Computed values

## α-B2O3 in P3121, wavelength: 248, thickness: 2000, diameter: 50, bias: 3, gap: HSE06, bands: semilocal, hole mobility: 0.31
HSE06, without spin-orbit coupling results
remark: with an input set by hand
theoretical photodiode Eg: 8.46 eV

## monoclinic ScOF in P21/c, wavelength: 193, thickness: 2000, diameter: 50, bias: 3, gap: HSE06, bands: semilocal, electron mobility: 2, hole mobility: 1.5
HSE06, without spin-orbit coupling results
remark: with an input set by hand
theoretical photodiode Eg: 6.40 eV

## Y3Si5ON9 in Pbcm, wavelength: 248, thickness: 2000, diameter: 50, bias: 3, gap: HSE06, bands: semilocal
HSE06, with r²SCAN's spin-orbit correction results
theoretical photodiode Eg: 3.82 eV

## Zn3TeSe2 in Cc
HSE06, with r²SCAN's spin-orbit correction results
theoretical photodiode Eg: 1.97 eV

## YSc3S6 in P21/m
HSE06, with r²SCAN's spin-orbit correction results
theoretical photodiode Eg: 1.53 eV

## MgInBr3 in Pnma
HSE06, with r²SCAN's spin-orbit correction results
theoretical photodiode Eg: 2.30 eV

## Cd4TeS3 in I-42m, wavelength: 670, thickness: 2500, diameter: 30, bias: 5, gap: HSE06, bands: semilocal
HSE06, with r²SCAN's spin-orbit correction results
theoretical photodiode Eg: 1.72 eV

## BaSiO3 in P212121
HSE06, with r²SCAN's spin-orbit correction results
theoretical photodiode Eg: 6.37 eV

## RbAuS in Cmcm
HSE06, with r²SCAN's spin-orbit correction results
theoretical photodiode Eg: 2.73 eV

## ilmenite-type CuVO3 in R-3, wavelength: 1000, thickness: 2500, diameter: 30, bias: 5, gap: HSE06, bands: semilocal
HSE06, without spin-orbit coupling results
theoretical photodiode Eg: 1.58 eV

## Tl2Sn2S5 in C2/c, wavelength: 355, thickness: 2000, diameter: 80, bias: 5, gap: HSE06, bands: semilocal, electron mobility: 20, hole mobility: 1.5, permittivity: 10, shift: 1.25
HSE06, with r²SCAN's spin-orbit correction and a shift set by hand results
remark: with an input set by hand
theoretical photodiode Eg: 3.36 eV

## Sr3La4O9 in Cc
HSE06, with r²SCAN's spin-orbit correction results
theoretical photodiode Eg: 5.33 eV